zinc-blende Si₀.₅Ge₀.₅ (F-43m), sheared by +3.38% between the [110] and [001] axes
functional: PET-OMat-S (machine-learned potential)
energy relative to the unstrained cell: 5.175 meV/atom
shear stress: 2.226 GPa